Computed values

| compound | space group | method | static dielectric constant | measured |
|---|---|---|---|---|
| Ba2NiWO6 | Fm-3m | PBEsol+U | 20.9 | Ba(Ni0.5W0.5)O3 (alloy, Fm-3m): static permittivity 18.1 (ceramic, at 8.22 GHz) |